Simulation summary

NaAg2Np3S8 in R3m; r²SCAN+rVV10; N_4d(EF) of Ag in states/(eV·Ag atom) 0.21; N_6d(EF) of Np in states/(eV·Np atom) 0.025; N_5f(EF) of Np in states/(eV·Np atom) 0.26; N_3p(EF) of S in states/(eV·S atom) 0.19